{"formula": "alpha-GaN", "case": "Pd-on-Ga substitution, neutral defect with 3 unpaired electrons, concentration 1 × 10²⁰ cm⁻³, directionally averaged", "xc": "HSE06 (partly with r²SCAN force constants) + T-matrix and Boltzmann transport", "remark": "the same calculation in r2SCAN missed its lab check; leaves out scattering by the defect's spin or reorientation", "lattice thermal conductivity at 300 K (with only the defect's mass change) [W/(m K)]": 185, "lattice thermal conductivity at 300 K (with only the defect's force-constant change) [W/(m K)]": 159}
{"formula": "ZnInGaO₄", "sg": "R3m, rhombohedral", "case": "Sb-on-Zn substitution, ordered model, q = +2, 1 unpaired electron(s), no phonon–free-carrier scattering, 1×10²⁰ cm⁻³ defects, direction-averaged", "xc": "PBEsol (partly with r²SCAN force constants) + T-matrix and Boltzmann transport", "remark": "the same calculation in r2SCAN missed its lab check on dopants that give free carriers; the defect's scattering is probably a little low; leaves out scattering by the defect's spin or reorientation; the real, disordered material conducts heat much less well", "lattice thermal conductivity at 300 K (free paths limited by boundaries to 20 nm) [W/(m K)]": 4.37, "lattice thermal conductivity at 300 K (free paths limited by boundaries to 100 nm) [W/(m K)]": 6.77, "lattice thermal conductivity at 300 K (free paths limited by boundaries to 1000 nm) [W/(m K)]": 10.5}
{"formula": "cubic diamond (C)", "case": "Na in an interstitial position, charge state -1, free-carrier scattering neglected", "xc": "r²SCAN + T-matrix and Boltzmann transport", "remark": "this method missed its lab check on dopants that give free carriers", "lattice thermal conductivity at 300 K (1e17 defects/cm³) [W/(m K)]": 2320, "lattice thermal conductivity at 300 K (1e18 defects/cm³) [W/(m K)]": 2120, "lattice thermal conductivity at 300 K (1e19 defects/cm³) [W/(m K)]": 1280, "lattice thermal conductivity at 300 K (1e20 defects/cm³) [W/(m K)]": 476}
{"formula": "3C-SiC", "case": "Sn-on-C substitution, net charge: +3, unpaired electrons: 3, free-carrier scattering omitted", "xc": "PBEsol (partly with r²SCAN force constants) + T-matrix and Boltzmann transport", "remark": "the same calculation in r2SCAN missed its lab check on dopants that give free carriers; the defect's scattering is probably a little low; leaves out scattering by the defect's spin or reorientation; may not be converged in the phonon mesh; rough, as it's largely extrapolated to long waves; from a small supercell, whose images affect the defect strongly", "lattice thermal conductivity at 300 K (1e21 defects/cm³) [W/(m K)]": 46.0}
{"formula": "monoclinic HfO₂", "case": "As in an interstitial position, defects of charge +3, no scattering by free electrons or holes, mean over crystal directions", "xc": "HSE06 (partly with r²SCAN force constants) + T-matrix and Boltzmann transport", "remark": "the same calculation in r2SCAN missed its lab check on dopants that give free carriers; the defect's scattering is probably a little low; the host's anharmonic force constants fit less well than usual", "lattice thermal conductivity at 300 K (1e17 defects/cm³) [W/(m K)]": 13.0, "lattice thermal conductivity at 300 K (1e18 defects/cm³) [W/(m K)]": 13.0, "lattice thermal conductivity at 300 K (1e19 defects/cm³) [W/(m K)]": 12.5, "lattice thermal conductivity at 300 K (1e20 defects/cm³) [W/(m K)]": 9.52, "lattice thermal conductivity at 300 K (1e21 defects/cm³) [W/(m K)]": 4.78}
{"formula": "sphalerite ZnTe", "case": "Al-on-Zn substitution, N_defect = 1e20 cm^-3, charge state +1, free-carrier scattering omitted", "xc": "r²SCAN + T-matrix and Boltzmann transport", "remark": "this method missed its lab check on dopants that give free carriers; the defect's scattering is probably a little low", "lattice thermal conductivity at 300 K (free paths limited by boundaries to 20 nm) [W/(m K)]": 2.80, "lattice thermal conductivity at 300 K (free paths limited by boundaries to 100 nm) [W/(m K)]": 5.92, "lattice thermal conductivity at 300 K (free paths limited by boundaries to 1000 nm) [W/(m K)]": 11.6}
{"formula": "AlSb", "sg": "F4̄3m, cubic", "case": "Zn in an interstitial position, charge q = 0, n_def = 1×10²⁰ cm⁻³", "xc": "PBEsol (partly with r²SCAN force constants) + T-matrix and Boltzmann transport", "remark": "the same calculation in r2SCAN missed its lab check", "lattice thermal conductivity at 300 K (free paths limited by boundaries to 20 nm) [W/(m K)]": 3.85, "lattice thermal conductivity at 300 K (free paths limited by boundaries to 100 nm) [W/(m K)]": 7.48, "lattice thermal conductivity at 300 K (free paths limited by boundaries to 1000 nm) [W/(m K)]": 13.1}
{"formula": "monoclinic Ga₂O₃", "case": "Br-on-O substitution, defect of charge +1 on the 3-coordinated O site shared by two Ga octahedra, phonon scattering by electrons and holes omitted, orientational average", "xc": "r²SCAN + T-matrix and Boltzmann transport", "remark": "this method missed its lab check on dopants that give free carriers; the defect's scattering is probably a little low", "lattice thermal conductivity at 300 K (1e17 defects/cm³) [W/(m K)]": 18.7, "lattice thermal conductivity at 300 K (1e18 defects/cm³) [W/(m K)]": 18.7, "lattice thermal conductivity at 300 K (1e19 defects/cm³) [W/(m K)]": 18.2, "lattice thermal conductivity at 300 K (1e20 defects/cm³) [W/(m K)]": 15.2, "lattice thermal conductivity at 300 K (1e21 defects/cm³) [W/(m K)]": 8.64}
{"formula": "wurtzite AlN", "sg": "P63mc", "case": "Ru on Al's site, charge -2, 3 unpaired electrons, no free-carrier scattering, averaged over directions", "xc": "HSE06 (partly with r²SCAN force constants) + T-matrix and Boltzmann transport", "remark": "the same calculation in r2SCAN missed its lab check on dopants that give free carriers; the defect's scattering is probably a little low; leaves out scattering by the defect's spin or reorientation", "lattice thermal conductivity at 300 K (1e17 defects/cm³) [W/(m K)]": 337, "lattice thermal conductivity at 300 K (1e18 defects/cm³) [W/(m K)]": 321, "lattice thermal conductivity at 300 K (1e19 defects/cm³) [W/(m K)]": 251, "lattice thermal conductivity at 300 K (1e20 defects/cm³) [W/(m K)]": 110, "lattice thermal conductivity at 300 K (1e21 defects/cm³) [W/(m K)]": 31.8}
{"formula": "cubic BAs", "sg": "F4̄3m, cubic", "case": "Y-on-B substitution, q = +2, Y relaxed off-site, no electron–phonon scattering", "xc": "HSE06 (partly with r²SCAN force constants) + T-matrix and Boltzmann transport", "remark": "the same calculation in r2SCAN missed its lab check on dopants that give free carriers; rough, as its electronic state depends on the k-points; the force constants are rough", "lattice thermal conductivity at 300 K (1e17 defects/cm³) [W/(m K)]": 1560, "lattice thermal conductivity at 300 K (1e18 defects/cm³) [W/(m K)]": 1140, "lattice thermal conductivity at 300 K (1e19 defects/cm³) [W/(m K)]": 369, "lattice thermal conductivity at 300 K (1e20 defects/cm³) [W/(m K)]": 83.2}
{"formula": "BN", "sg": "F4̄3m, cubic", "case": "Fe in an interstitial position, net charge: -1, unpaired electrons: 1, free-carrier scattering omitted", "xc": "r²SCAN + T-matrix and Boltzmann transport", "remark": "this method missed its lab check on dopants that give free carriers; the defect's scattering is probably a little low; leaves out scattering by the defect's spin or reorientation; may not be converged in the phonon mesh", "lattice thermal conductivity at 300 K (1e17 defects/cm³) [W/(m K)]": 809, "lattice thermal conductivity at 300 K (1e18 defects/cm³) [W/(m K)]": 770, "lattice thermal conductivity at 300 K (1e19 defects/cm³) [W/(m K)]": 567, "lattice thermal conductivity at 300 K (1e20 defects/cm³) [W/(m K)]": 224}
{"formula": "wurtzite InN", "case": "vanadium-on-In substitution, defects of charge +2, no scattering by free electrons or holes, mean over crystal directions", "xc": "HSE06 (partly with r²SCAN force constants) + T-matrix and Boltzmann transport", "remark": "the same calculation in r2SCAN missed its lab check on dopants that give free carriers; the defect's scattering is probably a little low; the change in the bonds probably reaches beyond the atoms calculated; from a small supercell, whose images affect the defect strongly", "lattice thermal conductivity at 300 K (1e17 defects/cm³) [W/(m K)]": 132, "lattice thermal conductivity at 300 K (1e18 defects/cm³) [W/(m K)]": 128, "lattice thermal conductivity at 300 K (1e19 defects/cm³) [W/(m K)]": 108, "lattice thermal conductivity at 300 K (1e20 defects/cm³) [W/(m K)]": 63.8, "lattice thermal conductivity at 300 K (1e21 defects/cm³) [W/(m K)]": 25.9}
{"formula": "beta-Si₃N₄", "case": "As-on-Si substitution, charge state -3, off-site As (interstitial–vacancy-like), free-carrier scattering neglected, directionally averaged", "xc": "r²SCAN + T-matrix and Boltzmann transport", "remark": "this method missed its lab check on dopants that give free carriers; the defect's scattering is probably a little low; rough, as it's largely extrapolated to long waves; this method makes the pure crystal's conductivity far too high", "lattice thermal conductivity at 300 K (1e21 defects/cm³) [W/(m K)]": 24.2}
{"formula": "zinc-blende GaAs", "sg": "F4̄3m, cubic", "case": "Cr in an interstitial position, net charge: +1, unpaired electrons: 5, free-carrier scattering omitted", "xc": "HSE06 (partly with r²SCAN force constants) + T-matrix and Boltzmann transport", "remark": "the same calculation in r2SCAN missed its lab check on dopants that give free carriers; the defect's scattering is probably a little low; leaves out scattering by the defect's spin or reorientation", "lattice thermal conductivity at 300 K (1e17 defects/cm³) [W/(m K)]": 46.1, "lattice thermal conductivity at 300 K (1e18 defects/cm³) [W/(m K)]": 45.8, "lattice thermal conductivity at 300 K (1e19 defects/cm³) [W/(m K)]": 42.5, "lattice thermal conductivity at 300 K (1e20 defects/cm³) [W/(m K)]": 28.7, "lattice thermal conductivity at 300 K (1e21 defects/cm³) [W/(m K)]": 12.5}
{"formula": "zinc-blende GaSb", "case": "Cl-on-Sb substitution, N_defect = 1e20 cm^-3, charge state +2, free-carrier scattering omitted", "xc": "r²SCAN + T-matrix and Boltzmann transport", "remark": "this method missed its lab check on dopants that give free carriers; the defect's scattering is probably a little low; rough, as an atom is too loosely held to be harmonic", "lattice thermal conductivity at 300 K (with only the defect's force-constant change) [W/(m K)]": 9.47}
{"formula": "α-BeO", "case": "Ga-on-Be substitution, direction-averaged, q = -1, n_def = 1e20 cm⁻³, carrier-phonon scattering not included", "xc": "PBEsol (partly with r²SCAN force constants) + T-matrix and Boltzmann transport", "remark": "the same calculation in r2SCAN missed its lab check on dopants that give free carriers; the defect's scattering is probably a little low", "lattice thermal conductivity at 300 K (with only the defect's force-constant change) [W/(m K)]": 135}
{"formula": "bixbyite In₂O₃", "case": "Co-on-In substitution, In site of S₆ symmetry, charge state +1, 1 unpaired electrons, carrier scattering excluded, 1×10^20 cm^-3 defects", "xc": "r²SCAN + T-matrix and Boltzmann transport", "remark": "this method missed its lab check on dopants that give free carriers; the defect's scattering is probably a little low; leaves out scattering by the defect's spin or reorientation; the change in the bonds probably reaches beyond the atoms calculated", "lattice thermal conductivity at 300 K (with only the defect's force-constant change) [W/(m K)]": 12.8}
{"formula": "wurtzite ZnO", "case": "Cr-on-Zn substitution, orientation-averaged, defect charge +2, spin moment 2 μB, concentration 1·10²⁰ cm⁻³, neglecting scattering by free electrons and holes", "xc": "PBEsol (partly with r²SCAN force constants) + T-matrix and Boltzmann transport", "remark": "the same calculation in r2SCAN missed its lab check on dopants that give free carriers; leaves out scattering by the defect's spin or reorientation", "lattice thermal conductivity at 300 K (with only the defect's mass change) [W/(m K)]": 45.8}
{"formula": "zinc-blende ZnSe", "sg": "F4̄3m, cubic", "case": "Si-on-Zn substitution, N_defect = 1e20 cm^-3, charge state +2, free-carrier scattering omitted", "xc": "HSE06 (partly with r²SCAN force constants) + T-matrix and Boltzmann transport", "remark": "the same calculation in r2SCAN missed its lab check on dopants that give free carriers; the defect's scattering is probably a little low", "lattice thermal conductivity at 300 K (free paths limited by boundaries to 20 nm) [W/(m K)]": 3.16, "lattice thermal conductivity at 300 K (free paths limited by boundaries to 100 nm) [W/(m K)]": 5.81, "lattice thermal conductivity at 300 K (free paths limited by boundaries to 1000 nm) [W/(m K)]": 9.65}